Relaxed structures from a DFT study of Cu substituting for Co at the coincidence interface of B20 CoSi(001) with Ta-terminated WC-type TaN(0001)

They can include metastable forms and reference structures, such as a clean host or a free molecule. Learned potentials proposed many of the starting structures, and made any amorphous part.

A slab (Co79CuN63Si80Ta84, net moment 1.2 μB), relaxed in r2SCAN with the first 74 atoms held:
307
Lattice="8.7644 0 0 -4.3822 17.5288 0 0 0 33.45" pbc="T T F"
N 7.292 2.448 13.733
N 1.429 2.474 13.706
N 4.379 2.505 13.719
N -0.018 4.941 13.67
N 2.913 4.954 13.697
N 5.825 4.983 13.695
N -1.473 7.415 13.727
N 1.437 7.44 13.696
N 0.001 9.927 13.716
N 5.828 0.007 13.765
N 4.38 7.473 13.751
N 2.921 9.933 13.775
N 5.842 9.959 13.778
N -1.463 12.439 13.833
N 1.44 12.474 13.785
N 0.008 15.025 13.794
N -1.473 17.503 13.765
N 4.363 17.49 13.776
N 4.381 12.469 13.867
N -2.93 14.991 13.857
N 2.909 14.967 13.851
Ta 2.89 1.722 15.095
Ta 7.297 4.138 15.067
Ta 2.886 6.648 15.109
Ta -1.422 9.074 15.103
Ta 0.023 1.628 15.238
Ta 1.437 4.118 15.25
Ta 4.364 4.226 15.189
Ta 0.008 6.552 15.202
Ta 2.894 11.606 15.223
Ta -1.439 14.159 15.224
Ta -0.01 16.723 15.237
Ta 2.881 16.682 15.194
Ta 5.803 1.726 15.277
Ta 5.821 6.644 15.283
Ta 1.441 9.048 15.258
Ta 4.381 9.159 15.267
Ta 0.008 11.543 15.253
Ta 1.414 14.095 15.29
Ta 5.857 11.592 15.386
Ta 4.412 14.145 15.418
Ta -2.922 16.674 15.365
Co 3.571 2.941 17.19
Co 7.95 3.071 17.195
Co 3.635 7.631 17.232
Co -0.873 7.708 17.216
Si 7.155 0.812 17.318
Si 2.756 5.24 17.264
Si 7.116 5.425 17.272
Si 2.671 0.666 17.35
Si 2.774 9.882 17.358
Si -1.777 9.964 17.398
Co 3.743 12.031 17.443
Co -0.918 12.128 17.419
Co -0.904 16.055 17.429
Co 3.705 16.214 17.409
Si 2.769 14.113 17.507
Si 1.381 12.011 17.594
Si -1.949 14.087 17.613
Si 1.373 16.198 17.593
Si 1.377 7.549 17.685
Si 1.378 2.992 17.815
Si 5.741 3.105 17.772
Co 0.522 5.383 17.993
Co 4.878 5.384 18.036
Si 5.742 7.591 17.963
Co 0.504 9.844 18.002
Co 4.888 0.867 18.053
Co 0.491 0.895 18.177
Co 0.541 14.1 18.211
Si -3.023 16.18 18.212
Co 4.858 9.792 18.264
Si 5.747 11.91 18.281
Co 4.791 14.097 18.467
Ta -0.011 1.605 6.521
Ta 2.911 1.606 6.519
Ta 5.832 1.606 6.52
Ta 1.45 4.12 6.5
Ta 4.372 4.12 6.501
Ta 7.293 4.12 6.5
Ta -0.01 6.638 6.503
Ta 2.912 6.638 6.505
Ta 5.832 6.639 6.506
Ta -1.471 9.15 6.527
Ta 1.452 9.15 6.526
Ta 4.373 9.15 6.531
Ta -0.01 16.633 6.549
Ta -0.009 11.65 6.553
Ta 2.914 11.65 6.557
Ta 5.833 11.65 6.559
Ta -1.471 14.141 6.567
Ta 1.452 14.141 6.565
Ta 4.373 14.141 6.571
Ta -2.932 16.632 6.553
Ta 2.912 16.632 6.551
N 1.449 2.449 7.983
N 4.372 2.449 7.983
N 7.293 2.448 7.983
N -0.011 4.961 7.968
N 2.911 4.962 7.969
N 5.832 4.963 7.97
N -1.471 7.473 7.981
N 1.451 7.473 7.981
N 4.373 7.474 7.984
N -0.009 9.979 8.008
N 2.914 9.98 8.012
N 5.833 9.98 8.014
N -1.471 12.477 8.037
N 1.453 12.477 8.035
N 4.374 12.478 8.041
N -2.932 14.971 8.042
N -0.01 14.971 8.037
N 2.914 14.971 8.04
N -1.472 17.47 8.013
N 1.451 17.47 8.013
N 4.372 17.469 8.015
Ta -0.011 1.618 9.41
Ta 2.91 1.619 9.406
Ta 5.832 1.619 9.409
Ta 1.45 4.126 9.386
Ta 4.371 4.127 9.386
Ta 7.293 4.126 9.384
Ta -0.01 6.635 9.389
Ta 2.912 6.636 9.391
Ta 5.832 6.636 9.394
Ta -1.47 9.142 9.415
Ta 1.452 9.142 9.416
Ta 4.373 9.143 9.423
Ta -0.009 11.644 9.446
Ta -2.932 16.642 9.449
Ta -0.01 16.644 9.441
Ta 2.912 16.643 9.445
Ta 2.914 11.645 9.453
Ta 5.834 11.645 9.458
Ta -1.471 14.144 9.464
Ta 1.452 14.144 9.46
Ta 4.374 14.143 9.473
N 7.291 2.449 10.849
N 1.445 2.458 10.848
N 4.374 2.459 10.848
N -0.008 4.959 10.83
N 2.909 4.96 10.833
N 5.829 4.967 10.833
N -1.474 7.462 10.847
N 1.449 7.468 10.844
N 4.375 7.471 10.854
N -0.005 9.97 10.874
N 2.915 9.971 10.885
N 5.831 9.977 10.888
N -1.473 12.474 10.918
N 1.453 12.477 10.909
N 4.378 12.478 10.93
N -2.933 14.976 10.931
N -0.009 14.978 10.913
N 2.916 14.972 10.923
N -1.475 17.475 10.885
N 1.45 17.483 10.885
N 4.374 17.475 10.892
Ta -0.015 1.62 12.309
Ta 2.909 1.627 12.287
Ta 5.83 1.63 12.315
Ta 1.448 4.129 12.283
Ta 4.371 4.137 12.278
Ta 7.288 4.126 12.259
Ta -0.012 6.624 12.279
Ta 2.912 6.63 12.274
Ta 5.829 6.634 12.3
Ta -1.472 9.128 12.297
Ta 1.456 9.131 12.315
Ta 4.377 9.137 12.333
Ta -0.007 11.636 12.345
Ta 2.91 16.648 12.345
Ta -0.01 16.66 12.341
Ta 2.917 11.637 12.357
Ta 5.835 11.64 12.387
Ta -1.467 14.144 12.375
Ta 1.453 14.145 12.37
Ta 4.375 14.142 12.411
Ta -2.934 16.648 12.371
Co 2.654 4.358 19.347
Co 7.028 4.381 19.321
Si 3.551 2.199 19.436
Si 7.912 2.228 19.432
Si 3.534 6.641 19.415
Si -0.825 6.658 19.399
Co -1.702 8.826 19.435
Co 2.612 8.78 19.386
Co 2.621 17.488 19.429
Si -0.798 11.049 19.54
Co -1.686 17.504 19.516
Si 3.517 11.028 19.581
Co 2.609 13.115 19.563
Si -0.817 15.35 19.62
Si 3.491 15.405 19.644
Co -1.704 13.163 19.661
Si 0.515 4.418 20.173
Si 4.902 4.429 20.192
Si 0.512 8.828 20.219
Si 0.509 0.044 20.337
Si 4.904 0.029 20.282
Co 1.409 2.177 20.323
Co 5.785 2.168 20.292
Co 1.397 6.555 20.296
Co 5.795 6.572 20.283
Si 4.909 8.814 20.31
Co 1.402 10.929 20.437
Si 0.522 13.181 20.381
Co 5.796 10.949 20.458
Si 4.899 13.184 20.494
Co -2.977 15.336 20.507
Co 1.392 15.301 20.47
Co 3.602 3.119 21.576
Co 7.961 3.121 21.562
Si 2.716 5.243 21.618
Si 7.095 5.249 21.612
Co -0.772 7.484 21.58
Co 3.589 7.478 21.588
Si 2.712 0.884 21.7
Si 7.084 0.888 21.689
Si -1.643 9.622 21.706
Si 2.713 9.602 21.714
Co -0.762 11.862 21.738
Co 3.563 11.855 21.73
Co -0.789 16.268 21.722
Co 3.566 16.279 21.724
Si -1.657 14.014 21.816
Si 2.699 14.011 21.817
Si 1.335 3.068 22.446
Si 5.728 3.072 22.445
Co 0.468 5.3 22.489
Co 4.854 5.297 22.498
Si 1.353 7.431 22.464
Si 5.733 7.423 22.463
Si 1.334 16.256 22.517
Co 0.46 0.927 22.564
Co 4.857 0.94 22.551
Co 0.476 9.663 22.58
Co 4.856 9.661 22.586
Si 1.354 11.813 22.589
Si 5.737 11.802 22.593
Si -3.057 16.224 22.578
Co 4.852 14.044 22.665
Co 0.477 14.093 22.694
Co 2.65 4.372 23.777
Co 7.039 4.373 23.78
Co -1.724 8.721 23.82
Co 2.658 8.729 23.844
Co 2.639 0.022 23.866
Si 7.92 2.244 23.88
Si 3.535 2.259 23.869
Si -0.829 6.596 23.873
Si 3.551 6.6 23.873
Co -1.723 13.126 23.933
Si -0.912 15.39 23.944
Co 2.623 17.523 23.87
Si -0.83 10.965 23.963
Si 3.549 10.969 23.969
Co 2.65 13.142 23.95
Si 3.592 15.389 23.984
Si 4.869 0.145 24.741
Co 1.405 2.217 24.707
Co 5.797 2.226 24.715
Si 0.527 4.434 24.675
Si 4.914 4.439 24.677
Co 1.415 6.57 24.698
Co 5.798 6.573 24.701
Si 0.539 8.79 24.727
Si 4.922 8.792 24.73
Si 0.497 0.074 24.751
Co 1.416 10.943 24.792
Co 5.805 10.933 24.777
Si 0.524 13.129 24.811
Si 4.913 13.179 24.806
Co -2.984 15.366 24.811
Cu 1.394 15.361 24.797
Co 3.555 3.148 25.973
Co 7.935 3.147 25.979
Co -0.825 7.493 25.987
Co 3.561 7.493 25.993
Co -0.798 16.305 26.021
Co -0.835 11.857 26.082
Co 3.564 11.867 26.08
Co 3.543 16.273 26.074
Si 2.678 5.279 26.25
Si 2.68 0.927 26.271
Si 7.064 0.912 26.274
Si 7.06 5.276 26.251
Si -1.698 9.619 26.309
Si 2.687 9.626 26.306
Si -1.671 14.05 26.32
Si 2.706 14.012 26.387
Co 0.491 5.33 26.816
Co 4.873 5.332 26.82
Co 0.493 0.987 26.856
Co 4.879 0.992 26.873
Si 1.316 3.147 26.863
Si 5.699 3.148 26.876
Si 1.321 7.481 26.881
Si 5.702 7.481 26.889
Co 0.496 9.685 26.872
Co 4.881 9.682 26.886
Co 0.515 14.091 26.884
Co 4.905 14.108 26.923
Si -3.068 16.313 26.937
Si 1.321 11.88 26.966
Si 5.702 11.867 26.951
Si 1.314 16.306 27.003

A slab (Co79CuN63Si80Ta84, net moment 2.1 μB), relaxed in r2SCAN with the first 74 atoms held:
307
Lattice="8.7644 0 0 -4.3822 17.5288 0 0 0 33.45" pbc="T T F"
N 7.292 2.448 13.733
N 1.429 2.474 13.706
N 4.379 2.505 13.719
N -0.018 4.941 13.67
N 2.913 4.954 13.697
N 5.825 4.983 13.695
N -1.473 7.415 13.727
N 1.437 7.44 13.696
N 0.001 9.927 13.716
N 5.828 0.007 13.765
N 4.38 7.473 13.751
N 2.921 9.933 13.775
N 5.842 9.959 13.778
N -1.463 12.439 13.833
N 1.44 12.474 13.785
N 0.008 15.025 13.794
N -1.473 17.503 13.765
N 4.363 17.49 13.776
N 4.381 12.469 13.867
N -2.93 14.991 13.857
N 2.909 14.967 13.851
Ta 2.89 1.722 15.095
Ta 7.297 4.138 15.067
Ta 2.886 6.648 15.109
Ta -1.422 9.074 15.103
Ta 0.023 1.628 15.238
Ta 1.437 4.118 15.25
Ta 4.364 4.226 15.189
Ta 0.008 6.552 15.202
Ta 2.894 11.606 15.223
Ta -1.439 14.159 15.224
Ta -0.01 16.723 15.237
Ta 2.881 16.682 15.194
Ta 5.803 1.726 15.277
Ta 5.821 6.644 15.283
Ta 1.441 9.048 15.258
Ta 4.381 9.159 15.267
Ta 0.008 11.543 15.253
Ta 1.414 14.095 15.29
Ta 5.857 11.592 15.386
Ta 4.412 14.145 15.418
Ta -2.922 16.674 15.365
Co 3.571 2.941 17.19
Co 7.95 3.071 17.195
Co 3.635 7.631 17.232
Co -0.873 7.708 17.216
Si 7.155 0.812 17.318
Si 2.756 5.24 17.264
Si 7.116 5.425 17.272
Si 2.671 0.666 17.35
Si 2.774 9.882 17.358
Si -1.777 9.964 17.398
Co 3.743 12.031 17.443
Co -0.918 12.128 17.419
Co -0.904 16.055 17.429
Co 3.705 16.214 17.409
Si 2.769 14.113 17.507
Si 1.381 12.011 17.594
Si -1.949 14.087 17.613
Si 1.373 16.198 17.593
Si 1.377 7.549 17.685
Si 1.378 2.992 17.815
Si 5.741 3.105 17.772
Co 0.522 5.383 17.993
Co 4.878 5.384 18.036
Si 5.742 7.591 17.963
Co 0.504 9.844 18.002
Co 4.888 0.867 18.053
Co 0.491 0.895 18.177
Co 0.541 14.1 18.211
Si -3.023 16.18 18.212
Co 4.858 9.792 18.264
Si 5.747 11.91 18.281
Co 4.791 14.097 18.467
Ta -0.011 1.605 6.521
Ta 2.911 1.606 6.519
Ta 5.832 1.606 6.52
Ta 1.45 4.12 6.5
Ta 4.372 4.12 6.501
Ta 7.293 4.12 6.5
Ta -0.01 6.638 6.503
Ta 2.912 6.638 6.505
Ta 5.832 6.639 6.506
Ta 1.452 9.15 6.526
Ta -1.471 9.15 6.527
Ta 4.373 9.15 6.531
Ta -0.01 16.633 6.549
Ta 5.833 11.65 6.559
Ta -0.009 11.65 6.553
Ta 2.914 11.65 6.557
Ta -1.471 14.141 6.567
Ta 1.452 14.141 6.565
Ta 4.373 14.141 6.571
Ta -2.932 16.632 6.553
Ta 2.912 16.632 6.551
N 1.449 2.449 7.983
N 4.372 2.449 7.983
N 7.293 2.448 7.983
N -0.011 4.961 7.968
N 2.911 4.962 7.969
N 5.832 4.962 7.97
N -1.471 7.473 7.981
N 1.451 7.473 7.98
N 4.373 7.474 7.984
N -0.009 9.979 8.008
N 2.914 9.98 8.012
N 5.833 9.98 8.014
N -1.471 12.477 8.037
N 1.453 12.477 8.035
N 4.374 12.478 8.041
N -2.932 14.971 8.042
N -0.01 14.971 8.037
N 2.914 14.971 8.04
N -1.472 17.47 8.013
N 1.451 17.47 8.013
N 4.372 17.469 8.015
Ta -0.011 1.618 9.41
Ta 2.91 1.619 9.406
Ta 5.832 1.619 9.409
Ta 1.45 4.126 9.386
Ta 4.371 4.127 9.386
Ta 7.293 4.126 9.384
Ta -0.01 6.635 9.389
Ta 2.912 6.636 9.391
Ta 5.832 6.636 9.394
Ta -1.47 9.142 9.415
Ta 1.452 9.142 9.416
Ta 4.373 9.143 9.423
Ta -0.009 11.644 9.446
Ta -2.932 16.642 9.449
Ta -0.01 16.644 9.441
Ta 2.912 16.643 9.445
Ta 2.914 11.645 9.453
Ta 5.834 11.645 9.458
Ta -1.471 14.144 9.464
Ta 1.452 14.144 9.46
Ta 4.374 14.143 9.473
N 7.291 2.449 10.849
N 1.445 2.458 10.848
N 4.374 2.459 10.848
N -0.008 4.959 10.83
N 2.909 4.96 10.833
N 5.829 4.967 10.833
N -1.474 7.462 10.847
N 1.449 7.468 10.844
N 4.375 7.471 10.854
N -0.005 9.97 10.874
N 2.915 9.971 10.885
N 5.831 9.977 10.888
N -1.473 12.474 10.918
N 1.454 12.477 10.909
N 4.378 12.478 10.93
N -2.933 14.976 10.931
N -0.009 14.978 10.913
N 2.916 14.972 10.923
N -1.475 17.475 10.885
N 1.45 17.483 10.885
N 4.374 17.475 10.892
Ta -0.015 1.62 12.31
Ta 2.909 1.627 12.287
Ta 5.83 1.63 12.315
Ta 1.448 4.129 12.283
Ta 4.371 4.137 12.278
Ta 7.288 4.126 12.259
Ta -0.012 6.624 12.279
Ta 2.912 6.63 12.274
Ta 5.829 6.634 12.3
Ta -1.472 9.128 12.297
Ta 1.456 9.131 12.315
Ta 4.377 9.137 12.333
Ta -0.007 11.636 12.345
Ta 2.91 16.648 12.345
Ta -0.01 16.66 12.341
Ta 2.917 11.637 12.356
Ta 5.835 11.64 12.387
Ta -1.467 14.144 12.375
Ta 1.453 14.145 12.37
Ta 4.375 14.142 12.411
Ta -2.934 16.648 12.371
Co 2.656 4.359 19.348
Co 7.03 4.379 19.322
Si 3.554 2.199 19.438
Si 7.914 2.227 19.433
Si 3.538 6.64 19.417
Si -0.825 6.656 19.4
Co -1.702 8.824 19.434
Co 2.617 8.776 19.387
Co 2.621 17.489 19.428
Si -0.8 11.048 19.535
Co -1.684 17.502 19.517
Si 3.514 11.028 19.58
Co 2.61 13.12 19.563
Si -0.812 15.352 19.622
Si 3.488 15.407 19.644
Co -1.708 13.165 19.661
Si 0.517 4.417 20.173
Si 4.906 4.429 20.193
Si 0.515 8.824 20.207
Si 0.512 0.046 20.337
Si 4.91 0.027 20.289
Co 1.412 2.177 20.325
Co 5.786 2.165 20.296
Co 1.397 6.553 20.298
Co 5.801 6.573 20.288
Si 4.908 8.81 20.309
Co 1.397 10.917 20.427
Si 0.516 13.183 20.373
Co 5.792 10.947 20.453
Si 4.894 13.185 20.494
Co -2.977 15.337 20.512
Co 1.393 15.308 20.484
Co 3.609 3.117 21.578
Co 7.966 3.119 21.563
Si 2.721 5.242 21.62
Si 7.099 5.246 21.613
Co -0.757 7.493 21.585
Co 3.585 7.477 21.589
Si 2.717 0.883 21.703
Si 7.083 0.88 21.689
Si -1.642 9.616 21.701
Si 2.711 9.604 21.722
Co -0.786 11.848 21.728
Co 3.568 11.848 21.732
Co -0.77 16.274 21.726
Co 3.575 16.281 21.727
Si -1.659 14.024 21.817
Si 2.71 14.013 21.808
Si 1.341 3.065 22.447
Si 5.732 3.064 22.452
Co 0.474 5.303 22.489
Co 4.859 5.295 22.5
Si 1.366 7.437 22.469
Si 5.734 7.423 22.466
Si 1.345 11.841 22.517
Co 0.465 0.925 22.565
Co 4.859 0.929 22.567
Co 0.473 9.692 22.624
Co 4.864 9.65 22.575
Si 5.727 11.806 22.583
Co 0.473 14.067 22.646
Si -3.051 16.22 22.586
Si 1.34 16.222 22.58
Co 4.847 14.055 22.678
Co 2.657 4.367 23.777
Co 7.044 4.372 23.781
Co -1.716 8.718 23.83
Co 2.658 0.004 23.865
Co 7.04 0.007 23.871
Si 3.549 2.248 23.882
Si 7.928 2.248 23.881
Si -0.825 6.588 23.875
Si 3.558 6.603 23.872
Co 2.66 8.749 23.863
Si -0.9 10.976 23.934
Co -1.741 13.136 23.925
Co 2.617 13.104 23.927
Si 3.606 10.971 23.969
Si -0.84 15.396 23.974
Si 3.536 15.382 23.985
Si 0.523 0.073 24.748
Co 1.416 2.216 24.707
Co 5.799 2.215 24.712
Si 0.536 4.431 24.678
Si 4.92 4.432 24.677
Co 1.428 6.562 24.699
Co 5.803 6.572 24.701
Si 0.538 8.728 24.732
Si 4.925 8.793 24.733
Si 4.909 0.073 24.75
Cu 1.403 10.945 24.787
Co 5.791 10.958 24.805
Si 4.891 13.194 24.814
Si 0.497 13.268 24.802
Co -2.971 15.36 24.799
Co 1.415 15.371 24.806
Co 3.558 3.148 25.977
Co 7.94 3.149 25.98
Co -0.826 7.479 26.001
Co 3.575 7.491 25.996
Co -0.79 11.883 26.036
Co 3.556 11.849 26.083
Co -0.828 16.303 26.061
Co 3.556 16.303 26.063
Si 2.68 0.93 26.286
Si 7.063 0.93 26.288
Si 2.683 5.274 26.26
Si 7.062 5.271 26.26
Si -1.667 9.634 26.291
Si -1.69 14.043 26.324
Si 2.692 14.031 26.33
Si 2.718 9.604 26.362
Co 0.495 5.329 26.824
Co 4.877 5.33 26.819
Co 0.494 0.988 26.858
Co 4.875 0.986 26.861
Si 1.32 3.144 26.869
Si 5.7 3.144 26.872
Si 1.334 7.483 26.89
Si 5.715 7.478 26.888
Co 0.523 9.678 26.851
Co 4.916 9.694 26.888
Co 0.505 14.122 26.931
Co 4.883 14.12 26.917
Si -3.066 16.311 26.939
Si 1.318 16.309 26.947
Si 1.325 11.887 27.016
Si 5.703 11.899 26.956

A slab (Co79CuN63Si80Ta84, net moment 0.6 μB), relaxed in r2SCAN with the first 74 atoms held:
307
Lattice="8.7644 0 0 -4.3822 17.5288 0 0 0 33.45" pbc="T T F"
N 7.292 2.448 13.733
N 1.429 2.474 13.706
N 4.379 2.505 13.719
N -0.018 4.941 13.67
N 2.913 4.954 13.697
N 5.825 4.983 13.695
N -1.473 7.415 13.727
N 1.437 7.44 13.696
N 0.001 9.927 13.716
N 5.828 0.007 13.765
N 4.38 7.473 13.751
N 2.921 9.933 13.775
N 5.842 9.959 13.778
N -1.463 12.439 13.833
N 1.44 12.474 13.785
N 0.008 15.025 13.794
N -1.473 17.503 13.765
N 4.363 17.49 13.776
N 4.381 12.469 13.867
N -2.93 14.991 13.857
N 2.909 14.967 13.851
Ta 2.89 1.722 15.095
Ta 7.297 4.138 15.067
Ta 2.886 6.648 15.109
Ta -1.422 9.074 15.103
Ta 0.023 1.628 15.238
Ta 1.437 4.118 15.25
Ta 4.364 4.226 15.189
Ta 0.008 6.552 15.202
Ta 2.894 11.606 15.223
Ta -1.439 14.159 15.224
Ta -0.01 16.723 15.237
Ta 2.881 16.682 15.194
Ta 5.803 1.726 15.277
Ta 5.821 6.644 15.283
Ta 1.441 9.048 15.258
Ta 4.381 9.159 15.267
Ta 0.008 11.543 15.253
Ta 1.414 14.095 15.29
Ta 5.857 11.592 15.386
Ta 4.412 14.145 15.418
Ta -2.922 16.674 15.365
Co 3.571 2.941 17.19
Co 7.95 3.071 17.195
Co 3.635 7.631 17.232
Co -0.873 7.708 17.216
Si 7.155 0.812 17.318
Si 2.756 5.24 17.264
Si 7.116 5.425 17.272
Si 2.671 0.666 17.35
Si 2.774 9.882 17.358
Si -1.777 9.964 17.398
Co 3.743 12.031 17.443
Co -0.918 12.128 17.419
Co -0.904 16.055 17.429
Co 3.705 16.214 17.409
Si 2.769 14.113 17.507
Si 1.381 12.011 17.594
Si -1.949 14.087 17.613
Si 1.373 16.198 17.593
Si 1.377 7.549 17.685
Si 1.378 2.992 17.815
Si 5.741 3.105 17.772
Co 0.522 5.383 17.993
Co 4.878 5.384 18.036
Si 5.742 7.591 17.963
Co 0.504 9.844 18.002
Co 4.888 0.867 18.053
Co 0.491 0.895 18.177
Co 0.541 14.1 18.211
Si -3.023 16.18 18.212
Co 4.858 9.792 18.264
Si 5.747 11.91 18.281
Co 4.791 14.097 18.467
Ta -0.011 1.605 6.521
Ta 2.911 1.606 6.519
Ta 5.832 1.606 6.52
Ta 1.45 4.12 6.5
Ta 4.372 4.12 6.501
Ta 7.293 4.12 6.5
Ta -0.01 6.638 6.503
Ta 2.912 6.638 6.505
Ta 5.832 6.639 6.506
Ta -1.471 9.15 6.527
Ta 1.452 9.15 6.526
Ta 4.373 9.15 6.531
Ta -0.01 16.633 6.549
Ta 5.833 11.65 6.559
Ta -0.009 11.65 6.553
Ta 2.914 11.65 6.557
Ta -1.471 14.141 6.567
Ta 1.452 14.141 6.565
Ta 4.373 14.141 6.571
Ta -2.932 16.632 6.553
Ta 2.912 16.632 6.551
N 1.449 2.449 7.983
N 4.372 2.449 7.983
N 7.293 2.448 7.983
N -0.011 4.961 7.968
N 2.911 4.962 7.969
N 5.832 4.962 7.97
N -1.471 7.473 7.981
N 1.451 7.473 7.98
N 4.373 7.474 7.984
N -0.009 9.979 8.008
N 2.914 9.98 8.012
N 5.833 9.98 8.014
N -1.471 12.477 8.037
N 1.453 12.477 8.035
N 4.374 12.478 8.041
N -2.932 14.971 8.042
N -0.01 14.971 8.037
N 2.914 14.971 8.04
N -1.472 17.47 8.013
N 1.451 17.47 8.013
N 4.372 17.469 8.015
Ta -0.011 1.618 9.41
Ta 2.91 1.619 9.406
Ta 5.832 1.619 9.409
Ta 1.45 4.126 9.386
Ta 4.371 4.127 9.386
Ta 7.293 4.126 9.384
Ta -0.01 6.635 9.389
Ta 2.912 6.636 9.391
Ta 5.832 6.636 9.394
Ta -1.47 9.142 9.415
Ta 1.452 9.142 9.416
Ta 4.373 9.143 9.423
Ta -0.009 11.644 9.446
Ta -2.932 16.642 9.449
Ta -0.01 16.644 9.441
Ta 2.912 16.643 9.445
Ta 2.914 11.645 9.453
Ta 5.834 11.645 9.458
Ta -1.471 14.144 9.464
Ta 1.452 14.144 9.46
Ta 4.374 14.143 9.473
N 7.291 2.449 10.849
N 1.445 2.458 10.848
N 4.374 2.459 10.848
N -0.008 4.959 10.83
N 2.909 4.96 10.833
N 5.829 4.967 10.833
N -1.474 7.462 10.847
N 1.449 7.468 10.844
N 4.375 7.471 10.854
N -0.005 9.97 10.874
N 2.915 9.971 10.885
N 5.831 9.977 10.888
N -1.473 12.474 10.918
N 1.454 12.477 10.909
N 4.378 12.478 10.93
N -2.933 14.976 10.931
N -0.009 14.978 10.913
N 2.916 14.972 10.923
N -1.475 17.476 10.885
N 1.45 17.483 10.885
N 4.374 17.475 10.892
Ta -0.015 1.62 12.31
Ta 2.909 1.627 12.287
Ta 5.83 1.63 12.315
Ta 1.448 4.129 12.283
Ta 4.371 4.137 12.278
Ta 7.288 4.126 12.259
Ta -0.012 6.624 12.279
Ta 2.912 6.63 12.274
Ta 5.829 6.634 12.3
Ta -1.472 9.128 12.297
Ta 1.456 9.131 12.315
Ta 4.377 9.137 12.333
Ta -0.007 11.636 12.345
Ta 2.91 16.648 12.345
Ta -0.01 16.66 12.341
Ta 2.917 11.637 12.357
Ta 5.835 11.64 12.387
Ta -1.467 14.144 12.375
Ta 1.453 14.145 12.37
Ta 4.375 14.142 12.411
Ta -2.934 16.648 12.371
Co 2.657 4.355 19.347
Co 7.03 4.381 19.321
Si 3.554 2.198 19.438
Si 7.913 2.228 19.433
Si 3.537 6.64 19.416
Si -0.823 6.657 19.401
Co -1.703 8.824 19.436
Co 2.615 8.779 19.385
Co 2.62 17.489 19.428
Si -0.799 11.047 19.539
Co -1.683 17.503 19.517
Si 3.511 11.027 19.575
Co 2.605 13.117 19.561
Si -0.814 15.351 19.623
Si 3.487 15.409 19.642
Co -1.708 13.162 19.665
Si 0.519 4.42 20.174
Si 4.904 4.428 20.193
Si 0.512 8.822 20.218
Si 0.512 0.045 20.336
Si 4.908 0.026 20.29
Co 1.411 2.176 20.325
Co 5.786 2.166 20.294
Co 1.405 6.557 20.294
Co 5.796 6.572 20.284
Si 4.91 8.811 20.308
Co 1.396 10.927 20.434
Co 5.793 10.939 20.448
Si 0.516 13.181 20.381
Si 4.889 13.189 20.486
Co -2.974 15.338 20.509
Co 1.389 15.305 20.483
Co 3.606 3.116 21.577
Co 7.966 3.12 21.563
Si 2.718 5.24 21.618
Si 7.098 5.249 21.613
Co -0.78 7.484 21.579
Co 3.598 7.483 21.594
Si 2.717 0.882 21.702
Si 7.081 0.882 21.689
Si -1.648 9.621 21.721
Si 2.714 9.594 21.704
Co 3.55 11.85 21.72
Co -0.772 11.851 21.739
Co -0.77 16.271 21.733
Co 3.568 16.285 21.721
Si -1.656 14.025 21.826
Si 2.701 14.013 21.801
Si 1.341 3.066 22.448
Si 5.729 3.064 22.45
Co 0.472 5.296 22.491
Co 4.859 5.298 22.498
Si 1.351 7.427 22.462
Si 5.746 7.431 22.467
Si 5.729 11.837 22.529
Co 0.466 0.928 22.564
Co 4.857 0.926 22.567
Co 0.484 9.654 22.572
Co 4.85 9.694 22.62
Si 1.34 11.81 22.581
Si -3.054 16.223 22.581
Si 1.34 16.219 22.581
Co 0.476 14.06 22.672
Co 4.842 14.061 22.658
Co 2.656 4.367 23.78
Co 7.042 4.372 23.778
Co 2.658 8.723 23.846
Co 2.657 0.002 23.863
Co 7.036 0.01 23.873
Si 3.547 2.248 23.881
Si 7.926 2.248 23.88
Si -0.824 6.602 23.869
Si 3.551 6.589 23.872
Co -1.723 8.746 23.851
Si 3.473 10.971 23.934
Co -1.762 13.101 23.927
Co 2.632 13.139 23.929
Si -0.773 10.972 23.969
Si -0.844 15.38 23.983
Si 3.535 15.4 23.973
Si 0.521 0.074 24.748
Si 4.906 0.073 24.748
Co 1.414 2.214 24.708
Co 5.796 2.216 24.71
Si 0.531 4.432 24.675
Si 4.919 4.43 24.677
Co 1.417 6.568 24.699
Co 5.808 6.563 24.698
Si 4.915 8.728 24.729
Si 0.54 8.793 24.733
Cu 5.784 10.94 24.788
Co 1.404 10.96 24.811
Si 0.506 13.194 24.814
Si 4.876 13.266 24.806
Co -2.97 15.372 24.802
Co 1.41 15.353 24.8
Co 3.556 3.148 25.978
Co 7.937 3.147 25.977
Co -0.811 7.492 25.994
Co 3.555 7.476 26.001
Co 3.589 11.883 26.038
Co -0.831 11.847 26.084
Co -0.828 16.303 26.059
Co 3.55 16.303 26.063
Si 2.678 0.93 26.287
Si 7.06 0.929 26.285
Si 2.678 5.269 26.258
Si 7.062 5.273 26.256
Si 2.712 9.63 26.285
Si -1.694 14.03 26.329
Si 2.688 14.043 26.332
Si -1.668 9.604 26.37
Co 0.492 5.329 26.817
Co 4.876 5.327 26.823
Co 0.491 0.986 26.86
Co 4.873 0.987 26.859
Si 1.315 3.143 26.868
Si 5.7 3.143 26.871
Si 1.33 7.475 26.886
Si 5.714 7.482 26.888
Co 0.531 9.692 26.889
Co 4.902 9.677 26.853
Co 0.494 14.118 26.919
Co 4.885 14.123 26.931
Si -3.065 16.31 26.942
Si 1.312 16.309 26.941
Si 1.317 11.899 26.958
Si 5.704 11.887 27.017
